First-principles data

According to DFT (PBEsol), Al1 Cu1 Pt2 (P4/mmm) has a N(E) within ~0.4 eV of E<sub>F</sub> of 0.209 states/eV per atom.